layer of atomic F on the Si-terminated C49-TiSi2(021) surface, axes a < c < b, 4.9 F atoms/nm² by rev-vdW-DF2 (remark: this method missed its lab check on pure metals; the real surface would probably be partly covered by its own adatoms) => reaction energy per F atom for HF(g) → F* + ½ H2(g), negative if exothermic -1.29 eV